First-principles data

Task: estimate the ωB97M-V//ωB97X-D3(BJ) result for gaseous MgCpCl (name: chloro(cyclopentadienyl)magnesium).
Answer: C 2p share of the orbital emptied by vertical ionization 96 % and root-mean-square radius of the orbital emptied by vertical ionization 1.7 Å

Task: estimate the ωB97M-V//ωB97X-D3(BJ) result for gaseous LaH(tBu)2 (name: bis(tert-butyl)hydridolanthanum).
Answer: C 2p share of the orbital emptied by vertical ionization 58 %, H 1s share of the orbital emptied by vertical ionization 17 %, La 5d share of the orbital emptied by vertical ionization 16 % and root-mean-square radius of the orbital emptied by vertical ionization 2.0 Å

Task: estimate the ωB97M-V//ωB97X-D3(BJ) result for gaseous BMe2Ph (name: dimethyl(phenyl)borane).
Answer: C 2p share of the orbital emptied by vertical ionization 98 % and root-mean-square radius of the orbital emptied by vertical ionization 1.8 Å